First-principles data

- hexagonal Ir₄Re₃(21-31) in P6₃/m, #176: r²SCAN surface energy σ 3.38 J/m²
- triclinic Fe₂NaO₁₂S₂Sb in P-1, #2: r²SCAN+rVV10 atomic volume 13.1 Å3/atom
- cubic Al₈F₄₈InK₈Na₇Rb₈ in Fm-3m, #225: HSE theoretical smallest direct gap 5.56 eV, theoretical band gap in the presence of spin-orbit coupling 5.53 eV
- orthorhombic C₂₇W₂₆(031) in Amm2, #38: r²SCAN surface energy σ 3.61 J/m²
- triclinic AlHf₂MnNb₅O₂₄Sc₃ in P-1, #2: r²SCAN atomic volume 11.4 Å3/atom
- hexagonal AlMn₃Si₂Ti₃ in P-62m, #189: r²SCAN maximum local magnetic moment 3.12 μ_B, J_s 0.60 T, magnitude of the spin polarization at the Fermi level 28 %, magnetic energy difference ΔE = E_other − E_FM (lowest-energy other order) 141 meV per magnetic atom
- cubic O₁₂Sc₂Si₃Sr₃ in Ia-3d, #230: r²SCAN bulk modulus K 140 GPa
- tetragonal HfO₄₀V₁₅ in I4, #79: r²SCAN+U bulk modulus K 33 GPa
- Ca2MnAlO5 in Ima2, interstitial O: r²SCAN+U interstitial oxygen binding energy -0.66 eV, ΔV_rel(O_i) 6.5 Å^3, change in the cell's net magnetic moment due to a single oxygen interstitial 0.00 μ_B, abs(ΔV) for one added O atom 6.5 Å^3
- trigonal GdO₆ScTe in P321, #150: HSE theoretical energy band gap 5.04 eV
- Ba2SnGeO6 in Fm-3m: r²SCAN ρ_calc 7.20 g/cm3, energy relative to the most stable decomposition products 84 meV/atom, cohesive energy 5.22 eV/atom
- Mg2MnFe2H10 in P1: r²SCAN net spin moment 0.00 μ_B/atom
- rhombohedral Ba₈Pd₁₁ in R-3m, #166: r²SCAN atomic volume 26.6 Å3/atom
- orthorhombic GaInS₂ in Pmn2₁, #31: r²SCAN+rVV10 formation energy per atom -0.69 eV/atom
- HfSiS4 in C2/m: r²SCAN ε_static (point-charge screening) 9.4
- tetragonal GaN₄PZn₂(123) in I-4, #82: r²SCAN (remark: may be polar) surface energy σ 2.51 J/m²
- tetragonal GaGeHf₄ in I422, #97, He interstitial: r²SCAN (remark: in a cell of 18 atoms) interstitial helium binding energy -2.41 eV, ΔV_rel(He_i) 4.8 Å^3
- SrLaMgFeO6 in R3: r²SCAN+rVV10 net spin moment 0.00 μ_B/atom
- monoclinic HfNO₃Ta in P2₁, #4, ion: Li, by: interstitial, directions: 1: HSE06 (on a learned potential's structures, which DFT didn't relax again where its forces were small, with any size correction from that potential's own relaxations, and in HSE06's lattice) lithium interstitial migration energy along the most favorable pathway (HSE06) 1.22 eV
- Na25ZrNb7O32 in P1: r²SCAN shear modulus 43 GPa, Young modulus 109 GPa
- cubic AgRu₁₅Ti₁₆(110) in Fm-3m, #225: r²SCAN surface energy σ 2.60 J/m²
- La8PdTa6TeO32 in P1: r²SCANh theoretical smallest direct gap 2.32 eV, ρ_calc 7.50 g/cm3
- orthorhombic In in Cmce, #64: r²SCAN+rVV10 ρ_calc 6.75 g/cm3, energy relative to the most stable decomposition products -1 meV/atom, cohesive energy 2.65 eV/atom, Fermi-level density of states 0.22 per eV per atom [observed: In (A6, I4/mmm): density = 7.31 g/cm³ (298 K); In (I4/mmm): cohesive energy = 2.52 eV per atom (0 K)]
- ThAgSbO in P4/nmm: r²SCAN shear modulus 49 GPa, Young modulus 126 GPa